Simulation summary

* tetragonal Ti2RuCu (No. 123): PBEsol bulk modulus B 182 GPa
* rock-salt BaTe (No. 225), +2% biaxial strain in the (110) plane, other dimensions held: mBJ (remark: doubtful) average electron effective mass 0.44 m₀
* B11 ZrAg (P4/nmm): AM05 ΔH_f -0.15 eV per atom
* tetragonal Al3BN2P2 (No. 115), +2.4% uniaxial strain along [001], other dimensions held: LDA (remark: doubtful: the gap is so narrow that the bands may be crossed or inverted) calculated electronic band gap 0.05 eV